With r²SCAN+rVV10, we obtain for Na4Sc3PaTe8 [R-3m] a DOS(E$_{F}$) (with SOC) of 0.52 per eV per atom. With DFT-r2SCAN, we obtain for SrPd$_{4}$Si$_{12}$ [Im$\bar{3}$, no. 204] an abs. cross section per particle volume (small sphere in water, 400–700 nm) of 14 μm²/μm³ and an abs. cross section per particle volume (small sphere in water, 700–1350 nm) of 5.2 μm²/μm³. With r²SCAN shifted to the HSE06 gap, we obtain for BaPa2N4 [Fd-3m] a refractive index in the long-wavelength limit of 2.53, an ion-clamped dielectric constant of 6.42, a refractive index n (λ = 589 nm) of 2.68, a constringence of 13, an absorption threshold for vertical transitions at α = 1 μm⁻¹ of 3.65 eV and a calculated absorption threshold measured from the band-gap energy of 0.22 eV. Calculations on Ca$_{2}$NiAu$_{3}$Ga$_{4}$ [P$\bar{4}$m2, no. 115] with DFT-r2SCAN yield a R(450 nm) of 61 %, a R(550 nm) of 64 %, a R(633 nm) of 67 % and a R(650 nm) of 67 %. With DFT-r2SCAN, we obtain for MgFeRuP$_{2}$ [I$\bar{4}$m2, no. 119] a N_3d(E$_{F}$) of Fe in states/(eV·Fe atom) of 1.08, a N_4d(E$_{F}$) of Ru in states/(eV·Ru atom) of 0.54 and a N_3p(E$_{F}$) of P in states/(eV·P atom) of 0.14. Calculations on Ca$_{2}$PtZn [P4/mmm, no. 123] with DFT-r2SCAN yield a CIELAB lightness of 86, a CIELAB a* of -5, a CIE 1976 b* coordinate of 15 and a C* (CIELAB color) of 16. Calculations on Hf$_{4}$AlSi$_{4}$ [C2/m, no. 12] with DFT-r2SCAN yield an electron occupation of the 5d subshell per hafnium atom of 3.3, a Hf 5d-band center vs. E$_{F}$ (occupied states) of -2.89 eV, an electron occupation of the 3p subshell per aluminum atom of 2.2, an Al 3p-band center vs. E$_{F}$ (occupied states) of -4.96 eV, an electron occupation of the 3p subshell per silicon atom of 2.9 and a Si 3p-band center vs. E$_{F}$ (occupied states) of -4.37 eV. With DFT-r2SCAN, we obtain for Sc$_{3}$Ni$_{2}$Si$_{4}$ [Pnma, no. 62] a stiffness coefficient c$_{44}$ of 99.1 GPa, a stiffness coefficient c$_{55}$ of 81.5 GPa and a stiffness coefficient c$_{66}$ of 83.7 GPa. Calculations on Nb$_{6}$Ni$_{7}$ μ phase with DFT-r2SCAN yield a mean Bader charge on niobium atoms of 0.72 e and a mean Bader charge on nickel atoms of -0.61 e. Calculations on ScHf$_{3}$C$_{4}$ [P2/c, no. 13] with DFT-r2SCAN yield a density of states at the Fermi energy of 0.28 per eV per atom. Calculations on Ca$_{3}$ZnAl [Cmcm, no. 63] with DFT-r2SCAN yield a shear modulus of 17.9 GPa, a Young's modulus of elasticity of 44.6 GPa, a transverse contraction ratio of 0.24, a calculated density of 2.46 g/cm³, a bulk modulus of 28.9 GPa and a universal elastic anisotropy (A$_{U}$) of 0.64. Calculations on MgIn [R-3m] with DFT-r2SCAN yield a position of the reflectivity dip of 620 nm and a dip reflectance of 62 %. With r²SCAN+U, we obtain for CaPuO$_{4}$ [R$\bar{3}$m, no. 166] an electron occupation of the 6d subshell per plutonium atom of 1.5, a plutonium 6d band centre (filled states only, valence band top at zero) of -4.12 eV, an electron occupation of the 5f subshell per plutonium atom of 4.7, a plutonium 5f band centre (filled states only, valence band top at zero) of -2.24 eV, an electron occupation of the 2p subshell per oxygen atom of 4.7 and an oxygen 2p band centre (filled states only, valence band top at zero) of -2.90 eV. Calculations on Ru$_{2}$VGa [P4/mmm, no. 123] with DFT-r2SCAN yield a bare Drude plasma energy of 4.04 eV, a minimum Drude plasma frequency over polarization directions of 2.49 eV, a lowest plasmon frequency of 20.21 eV, an α$_{s}$ (opaque sample) of 42 %, a light transmittance τ$_{v}$ of a 10 nm layer of 9 % and a bandwidth of hyperbolic dispersion of 0.11 eV. With DFT-r2SCAN, we obtain for 99Ru Mössbauer spectroscopy of MgRuO$_{4}$ [P2$_{1}$/c, no. 14] an isomer shift at Ru nuclei with respect to a metallic Ru absorber of 0.28 mm/s, a Ru quadrupole coupling constant of 1.02 mm/s, a principal component of the electric field gradient at the ruthenium site of 13.2 ×10²¹ V/m² and a quadrupole asymmetry parameter for ruthenium of 0.83. Calculations on Y$_{2}$Bi$_{2}$O$_{7}$ [P2$_{1}$, no. 4] with DFT-r2SCAN yield an electron occupation of the 2p subshell per oxygen atom of 5.0 and an oxygen 2p band centre (filled states only, valence band top at zero) of -3.40 eV.